Simulation summary

AuInBi (P63mc) by r2SCAN → volume per atom 26.7 Å^3/atom
Co4Ni2Al9 (R3) by EAM (force field) → volume per atom 15.6 Å^3/atom
La3MnInS7 (P63) by r²SCAN+rVV10 (remark: not the ground state) → volume per atom 23.6 Å^3/atom
Ir4In3Sn3 (P2/m) by PET-OMat-S (machine-learned potential) → volume per atom 20.1 Å^3/atom
Sr3NiAg (C2/m) by r2SCAN → volume per atom 35.7 Å^3/atom
PtTa2S4Se2 (C2/m) by r²SCAN+D3(BJ) → volume per atom 20.2 Å^3/atom
Sc2PBi (R3m) by PET-OMAD-S (machine-learned potential) → volume per atom 21.8 Å^3/atom
Cu4MnNiGe2S8 (Amm2) by MACE-MPA-0 (machine-learned potential) → volume per atom 18.6 Å^3/atom
BaMgH4 (Cmcm) by r²SCAN+SOC → volume per atom 13.5 Å^3/atom
K2InCl3 (Immm) by LDA → volume per atom 28.7 Å^3/atom
HfTi5Rh8In2 (P2/m) by PET-OMAD-S (machine-learned potential) → volume per atom 15.2 Å^3/atom
Hf8Au2SiGeC4 (Imm2) by r2SCAN → volume per atom 16.0 Å^3/atom
Cu2ZnAlTe4 (Fmm2) by r2SCAN → volume per atom 27.1 Å^3/atom
VZnHgGa (Pmmm) by PBEsol → volume per atom 15.3 Å^3/atom
ZrCoSi (P21/m) by r2SCAN → volume per atom 14.6 Å^3/atom
Ta12FeOsRu2 (Cm) by r2SCAN → volume per atom 16.6 Å^3/atom